First-principles data

Ag2CuSn [P21/m], (010) surface, 4.5 Å film; PBEsol; density of states within about 0.2 eV of the Fermi energy: 0.517 states/eV per atom
bcc iron [Im$\bar{3}$m]; PBE; density of states within about 0.2 eV of the Fermi energy: 0.965 states/eV per atom; Fermi velocity averaged over the Fermi surface: 3.970 10⁵ m/s; spin polarization ratio near the Fermi energy: 45.85 %; maximum local spin moment: 2.200 μ_B [experimental value: ordered moment 2.2 μB (bcc, for Fe, 0 K, neutron diffraction)]